HfZrO4 (Cmmm), Br on O's site, on the 4g site with 1 Hf + 2 Zr neighbours at a mean 2.10 Å
functional: HSE
remark: a lower state may be missing; a charge may not be stable; this method missed its lab check on levels
luminescence band width at room temperature for capture of a hole by the defect with charge 0: 0.58 eV

h-BN (P63/mmc), Sn on B's site
functional: DD-RSH-CAM
remark: this method missed its lab check on levels
emission FWHM at room temperature for electron capture in charge state +1: 0.88 eV

3C-SiC (F-43m), Zn on C's site
functional: HSE
emission FWHM at room temperature for electron capture in charge state +2: 0.45 eV